- Na2USnCl8 (P2/m): HSE06 computed lowest direct bandgap 2.11 eV